First-principles data

NpN (Fm-3m)
functional: r²SCAN
density of states within about 0.4 eV of the Fermi level: 0.932 states/eV per atom
spin polarisation near the Fermi level: 61.33 %
largest spin moment on one atom: 3.092 μB
measured: ordered moment = 1.4 μB (for Np)